Calculations on the reaction Mo(CO)5* + H2 → Mo(CO)4(H2)* + CO on a-HfO2 slab with 6.7 OH per nm² following Mo(CO)6 → Mo(CO)5(ads) + CO(g) (slab cell with a surface area of 1.19 nm²) with optB88-vdW//r²SCAN+rVV10 (remark: not checked against measurements; one patch of a glass that a learned potential made) yield a ΔE, separated reactants → adsorbed products of 0.70 eV, a ΔE_rxn (separated reactants → separated products) of 1.12 eV and a gaseous product desorption energy of 0.43 eV.
Calculations on the reaction GaMe3 → GaMe2* + Me* (GaMe3 = trimethylgallium) at a full inhibitor layer of aniline (bound by aniline → C6H6N* + ½ H2; 4.5 per nm²), less one molecule per cell, on bare TiN(100) (1.78 nm² cell) with r²SCAN+rVV10 (remark: not checked against measurements) yield a ΔE, separated reactants → adsorbed products of -0.52 eV.
Calculations on the reaction Co(CO)2* + H2 → Co(CO)(H2)* + CO (with the co-reactant's H-H bond parted) on methylated amorphous SiO2 (a model of SiOCH), with 2.8 Si-CH3 and 1.4 OH per nm², carrying the product of O-H* + CoCp(CO)2 → O-Co(CO)2* + CpH (1.45 nm² cell) with optB88-vdW//r²SCAN+rVV10 (remark: not checked against measurements; a structure isn't fully relaxed; one patch of a glass that a learned potential made; the slab may have a lower form) yield a ΔE_rxn (separated reactants → separated products) of 1.30 eV.